DFT results

Compound	Space group	System	Theory	Remark	Formation energy [eV]
Na<sub>2</sub>SeO<sub>4</sub>	#70	neutral oxygen vacancy defect, relative to the pure elements, supercell of 28 atoms	PBE	-	1.20
MgCdSSe	P3m1	neutral Mg vacancy, 36-atom cell, from the pure elements	PBE	-	5.10
W<sub>3</sub>MoSi<sub>8</sub>	#10	neutral silicon vacancy defect (site 1 of 4), relative to the pure elements, supercell of 24 atoms	PBE	doubtful: it includes the strain energy of another functional's geometry	2.58
Lu<sub>2</sub>IrAgBi<sub>2</sub>	#160	neutral lutetium-on-silver antisite, relative to the pure elements, supercell of 24 atoms	PBE	doubtful: it includes the strain energy of another functional's geometry	2.99
ordered GeS0.25Se0.25Te0.5	Pm, monoclinic	neutral Te-on-Se antisite, 32-atom cell, chemical potentials of the pure elements	PW91	doubtful: it includes the strain energy of another functional's geometry	0.32
CuIn<sub>5</sub>Se<sub>8</sub>	#216	neutral copper-on-indium antisite (4-fold site), relative to the pure elements, supercell of 28 atoms	PET-OMAD-S (machine-learned potential)	-	1.57
In<sub>2</sub>GaN<sub>3</sub>	#156	neutral native indium interstitial, relative to the pure elements, supercell of 36 atoms	PET-OMat-S+D3(BJ) (machine-learned potential)	-	4.43
MgZnSe<sub>2</sub>	#156	neutral selenium-on-zinc antisite, referenced to the elemental phases, 36 atoms per supercell, biaxial ε<sub>∥</sub> = -0.8% in (0001)	PBEsol	-	2.91
Re<sub>7</sub>B<sub>3</sub>	#186	neutral boron vacancy defect, 40-site supercell, μ_B at the B-rich limit	PET-OMAD-S (machine-learned potential)	-	1.32
VSi<sub>2</sub>	#151	neutral vanadium-on-silicon antisite, 27-site supercell, μ_Si at the Si-rich limit	r2SCAN	-	2.37
MgCd<sub>2</sub>ZnO<sub>4</sub>	#6	neutral zinc-on-cadmium antisite (site 1 of 2), relative to the pure elements, supercell of 32 atoms	PBE	-	-0.78
TaSiC<sub>2</sub>	#160	neutral silicon vacancy defect, relative to the pure elements, supercell of 28 atoms	optB88-vdW	doubtful: it includes the strain energy of another functional's geometry	3.33
Th3Al2	P4/mbm	neutral N interstitial, 30-atom cell, Th-rich	r2SCAN	-	-2.66
SrCaAu<sub>4</sub>O<sub>8</sub>	#82	neutral oxygen vacancy defect (site 1 of 2), relative to the pure elements, supercell of 28 atoms	PBE+D3(BJ)	doubtful: it includes the strain energy of another functional's geometry	2.04
FeB-type HfSi	Pnma	neutral Si vacancy, 32-atom cell, Si-rich	RPBE	doubtful: it includes the strain energy of another functional's geometry	2.39
GaAlP<sub>2</sub>	#156	neutral aluminum vacancy defect, relative to the pure elements, supercell of 36 atoms	PBE+D3(BJ)	doubtful: it includes the strain energy of another functional's geometry	5.01